DFT results

BaMgGa intermetallic in P4/nmm; HISS; density of states within about 0.2 eV of the Fermi energy: 0.651 states/eV per atom
TaMo intermetallic in Cmmm; SCAN+rVV10; density of states within about 0.2 eV of the Fermi energy: 0.664 states/eV per atom; Fermi velocity averaged over the Fermi surface: 7.128 10⁵ m/s
Ga4N3As in P3m1, +3% strain applied along the [1-100] axis; r2SCAN+SOC; density of states within about 0.2 eV of the Fermi energy: 0.070 states/eV per atom; E_strain: 6.819 meV/atom; stress along the uniaxial loading direction (positive for tension): 5.546 GPa
MoW2 intermetallic in Cmme, same cell size and shape as TaW2; PBEsol; density of states within about 0.2 eV of the Fermi energy: 0.542 states/eV per atom; ħω_p (directional average): 7.304 eV; directionally averaged resistivity–mean free path product: 8.113 10⁻¹⁶ Ω m²